| formula | system | theory | remark | result |
|---|---|---|---|---|
| polar orthorhombic (Pca21) Hf0.5Zr0.5O2 with Ba on 3.12% of the cation sites and compensating vacancies on 1.56% of the O sites | (001) film at +2% biaxial strain, one quasi-random Zr16Hf15BaO63 cell, uniform polarization reversal through the tetragonal structure | HSE06 on r2SCAN+rVV10 geometries | the tetragonal structure is no minimum here, so the path may pass by others | computed Eg (at the transition state) 5.6 eV |
| wurtzite ZnS containing 50 at.% cadmium relative to total cations | zero stress, one Zn₂₄Cd₂₄S₄₈ SQS supercell, coherent switching path through the planar layered-hexagonal structure | HSE06 on r2SCAN+rVV10 geometries | - | computed Eg (at the transition state) 2.4 eV |
| (Ca, O)-codoped rock-salt AlN with 2.08% of the cations replaced by Ca and 2.08% of the anions by O | zero stress, one Al₄₇CaN₄₇O special quasirandom structure (SQS) | GGA-PBEsol | the same calculation in HSE06 missed its lab check | computed Eg (counting any defect levels) 4.3 eV |
| layered hexagonal (held flat) GaN with Sb on 16.7% of the cation sites | stress-free, one quasi-random Ga40Sb8N48 cell | r²SCAN | the same calculation in HSE06 missed its lab check | computed Eg (counting any defect levels) 0.7 eV |